Simulation summary

crystal	case	theory	remark	mean ICOHP of the intact O–Ti back bonds before modification, for surface O bonded to 1 H of the added atoms [eV]	mean ICOHP of the intact O–Ti back bonds after modification, for surface O bonded to 1 added H [eV]
originally adsorbate-free (001) facet of anatase TiO<sub>2</sub> after an uptake of 3.1 HCl per nm²	1.28 nm^2 surface supercell	r2SCAN+rVV10	a rebuilt layer, which a real surface needn't reach; from a provisional projection; the starting surface has a lower form	-2.69	-7.27